{"formula": "pyrite-type MnTe2", "xc": "RPBE", "spin moment of Mn [μB]": 4.18, "experiment": "ordered moment 5 μB (cubic, for Mn, 4.2 K)"}